{"compound": "Y2Cu3Zn2", "space_group": "C2/m", "method": "r2SCAN", "mean Bader basin volume (Y) [Å³]": 16.1, "mean Bader basin volume (Cu) [Å³]": 17.6, "mean Bader basin volume (Zn) [Å³]": 19.0}
{"compound": "RhPtGa₄", "space_group": "I4₁/amd, #141", "method": "r2SCAN", "mean Bader basin volume (Rh) [Å³]": 20.5, "mean Bader basin volume (Pt) [Å³]": 23.8, "mean Bader basin volume (Ga) [Å³]": 14.5}
{"compound": "Sc₆Zr₃In", "space_group": "P2₁/m, #11", "method": "r2SCAN", "mean Bader basin volume (Sc) [Å³]": 16.2, "mean Bader basin volume (Zr) [Å³]": 34.4, "mean Bader basin volume (In) [Å³]": 37.0}
{"compound": "Ti4O7", "space_group": "P1", "method": "r²SCAN+U", "mean Bader basin volume (Ti) [Å³]": 7.5, "mean Bader basin volume (O) [Å³]": 12.6}
{"compound": "Sr₂FeO₃S", "space_group": "P4/nmm, #129", "method": "r2SCAN", "mean Bader basin volume (Sr) [Å³]": 16.2, "mean Bader basin volume (Fe) [Å³]": 7.5, "mean Bader basin volume (O) [Å³]": 13.3, "mean Bader basin volume (S) [Å³]": 26.8}
{"compound": "Ta₂VTe₂Se₄", "space_group": "P3m1, #156", "method": "r²SCAN+rVV10", "mean Bader basin volume (Ta) [Å³]": 14.1, "mean Bader basin volume (V) [Å³]": 11.2, "mean Bader basin volume (Te) [Å³]": 33.3, "mean Bader basin volume (Se) [Å³]": 28.0}
{"compound": "Sr2Zn15Ga2", "space_group": "R-3m", "method": "r2SCAN", "mean Bader basin volume (Sr) [Å³]": 18.1, "mean Bader basin volume (Zn) [Å³]": 16.3, "mean Bader basin volume (Ga) [Å³]": 18.0}
{"compound": "Nb₆PdPt", "space_group": "Pm-3, #200", "method": "r2SCAN", "mean Bader basin volume (Nb) [Å³]": 15.8, "mean Bader basin volume (Pd) [Å³]": 20.6, "mean Bader basin volume (Pt) [Å³]": 23.2}